{"compound": "YFe6Ga6", "space_group": "Immm", "system": "V_Fe⁰ (site 2 of 2), 26-atom cell", "method": "r²SCAN", "density of electronic states g(E) within roughly 0.4 eV on either side of the Fermi level [states/eV per atom]": 0.563, "spin polarization P close to the Fermi level [%]": -18.43, "total spin magnetic moment of the cell [μB]": 25.3, "largest local spin magnetic moment μ_spin [μB]": 2.720}
{"compound": "Ti2FeIr2PdGa2", "space_group": "P-4m2", "method": "HISS", "density of electronic states g(E) within roughly 0.4 eV on either side of the Fermi level [states/eV per atom]": 0.199}